Calculated properties

Within HSE, KSeO3 (space group #11) is found to have a calculated bandgap energy of 5.17 eV.
Within r2SCAN+U+rVV10, AgPdMoCl6 (space group C2/m) is found to have a mean atomic volume of 23.3 Å³/atom.
Within r²SCAN, NaLaW2O8 (space group #87) is found to have a magnetic moment of 0.00 μ_B/atom.
ordered Sc0.5Al0.5N (space group #186) was studied in HSE, where its formation energy from the elements equals -1.58 eV/atom.
Ba3Ru2As2F4 (space group #139) was studied in r²SCAN, where its magnetic moment equals 0.00 μ_B/atom.
Within r²SCAN, ordered K0.5Na1.5PtAs2 (space group #38) is found to have a theoretical density of 5.61 g cm⁻³ and an E_coh of 3.25 eV/atom.
Within r²SCAN, Mn2WSi (space group #225) is found to have a magnetic moment of 0.00 μ_B/atom.
Within r2SCAN+rVV10, BaThBr6 (space group #148) is found to have a theoretical density of 4.58 g cm⁻³, a formation energy ΔEcp relative to the most competing phases of 78 meV/atom and an E_coh of 4.30 eV/atom.
Within r2SCAN+rVV10, Cs2ClF (space group R-3m) is found to have a formation energy from the elements of -2.59 eV/atom.
Within GW (G0W0@r2SCAN), LiBiS2 (space group #166) (start: r²SCAN) is found to have a calculated bandgap energy of 2.14 eV.
RbCuF4 (space group #140) (nonmagnetic calculation) was studied in r2SCAN+U, where its formation energy from the elements equals -2.16 eV/atom.
tetragonal LiInO2 was studied in r2SCAN+rVV10, where its formation energy from the elements equals -2.00 eV/atom.
KCuMn2F6 (space group #155) was studied in HSE, where its calculated bandgap energy equals 3.21 eV.
Within HSE, NdZnSbO (space group #129) (remark: 4f levels left out) is found to have a calculated bandgap energy of 0.76 eV.
Within r2SCAN+rVV10, CsReBr4 (space group #15) is found to have a maximum local magnetic moment of 2.46 μB, a magnetization of 0.00 T and an energy advantage of parallel spin alignment over the best alternative arrangement of -112.8 meV per magnetic atom.
Na2B4O6(C2O4) (space group #1) was studied in r²SCAN, where its r2SCAN electronic dielectric constant equals 2.28.
Within r²SCAN, full-Heusler Pd2MnGe is found to have a theoretical density of 9.55 g cm⁻³, a formation energy ΔEcp relative to the most competing phases of 59 meV/atom, an E_coh of 4.25 eV/atom and a N(EF) of 0.41 per eV per atom.
Within HSE, Ni2PdS6 (space group #14) is found to have a calculated direct gap Eg^dir of 1.68 eV.
CuCo2InTe4 (space group #121) was studied in HSE, where its calculated direct gap Eg^dir equals 2.07 eV.
La2MgGe2 (space group P4/mbm) was studied in r²SCAN, where its formation energy from the elements equals -0.85 eV/atom.
FeBr3 (space group #148) was studied in r2SCAN+U+rVV10, where its magnetic moment equals 0.00 μ_B/atom.
Within r2SCAN+U+rVV10, TlNiCl3 (space group #221) is found to have a formation energy from the elements of -1.06 eV/atom.
Within r2SCAN+U, K12Fe24O41 (space group #10) is found to have a mean atomic volume of 12.6 Å³/atom.
Within DFT-LDA, KOs2O6 (space group #162) is found to have a theoretical density of 6.63 g cm⁻³ and a N(EF) of 0.54 per eV per atom.